DFT results

[r2SCAN+rVV10 shifted to the HSE06 gap] C14H14O5 (space group P-1): n∞ = 1.83, optical dielectric constant = 3.36, refractive index at 589 nm = 1.99, static electronic birefringence = 0.581, Δn(589 nm) = 0.899, direct absorption onset at α = 1 μm⁻¹ = 2.85 eV